HSE06 run on NbScGe (P4/nmm, tetragonal) finished: D(E) averaged from about 0.2 eV below to about 0.2 eV above EF = 0.772 states/eV per atom
HSE06 run on HgBeS2 (P-4m2, tetragonal), under uniaxial strain of -2.25% in the [001] direction, other dimensions fixed finished: computed VBM–CBM gap = 2.1 eV
LAK run on InMgZr2 (Pmmm, orthorhombic) finished: D(E) averaged from about 0.2 eV below to about 0.2 eV above EF = 0.730 states/eV per atom, avg. Fermi velocity vF = 3.406 10⁵ m/s
PBEsol run on WC-type ruthenium monoboride, (11-20) biaxial strain, ε = +1.2% (remark: without LO-TO splitting) finished: highest Γ-point phonon frequency = 537 cm-1
r2SCAN run on PbZnPAs (R3m, rhombohedral) (remark: without LO-TO splitting) finished: highest Γ-point phonon frequency = 282 cm-1
r²SCANh run on zinc-blende SiGe, under an applied pressure of 6 GPa finished: computed VBM–CBM gap = 1.1 eV; vs lab value: Si0.5Ge0.5 (alloy, amorphous): optical gap 1.45 eV (film, hydrogenated a-Si,Ge:H, about 50 at.% Ge, glow discharge, Tauc plot)
PBEsol run on InTl2Cs3O6 (C2/m, monoclinic) finished: ΔEf = -1.2 eV atom⁻¹
PBEsol run on Mg2BaS3 (Immm, orthorhombic) finished: n_avg (long-wavelength limit, mean over directions) = 2.287
MACE-MPA-0 (machine-learned potential) run on Au4CdSc (F-43m, cubic) finished: frequency of the lowest Γ-point optical mode (negative values denote imaginary frequencies) = -47.38 cm-1
HISS run on Ti4TaIr3 (I4/mmm) finished: D(E) averaged from about 0.2 eV below to about 0.2 eV above EF = 0.162 states/eV per atom
PBEsol run on NiNbGe (I4/mmm, tetragonal) (remark: without LO-TO splitting) finished: highest Γ-point phonon frequency = 304 cm-1
BEEF-vdW run on AgAuSn8 (C222) finished: D(E) averaged from about 0.2 eV below to about 0.2 eV above EF = 0.489 states/eV per atom
HSE06 run on VH4O2BrCl (Cm, monoclinic) (remark: not the ground state) finished: net spin moment = 0.3 Bohr magnetons per atom
TM run on In2ScN3 (Immm, orthorhombic) finished: reciprocal of the direction-averaged inverse hole effective mass = 0.445 m_e
r2SCAN run on Zn6MgTe7 (R3m, rhombohedral) (remark: without LO-TO splitting) finished: highest Γ-point phonon frequency = 291 cm-1
DD-r²SCANH run on baria (F-43m, cubic) finished: computed VBM–CBM gap = 4.5 eV; vs lab value: BaO (Fm-3m): band gap 4.2 eV (single crystal)